At the HSE06 hybrid DFT level, Li2CaGeO4 (I-42m) shows a calculated minimum direct band gap of 6.22 eV, a crystallographic density D_x of 3.63 g cm⁻³ and a ΔE vs. competing phases of -5 meV/atom.
According to HSE06 hybrid DFT, Bi2 Mg1 Se4 (I-4m2) has a calculated minimum direct band gap of 0.84 eV.
According to HSE06 hybrid DFT, Cs1 S2 Tm1 (P6₃/mmc) (remark: 4f levels left out) has a calculated minimum direct band gap of 3.87 eV.
According to HSE06 hybrid DFT, La1 Mo2 O8 Rb1 (P4/nnc) has a calculated minimum direct band gap of 5.31 eV.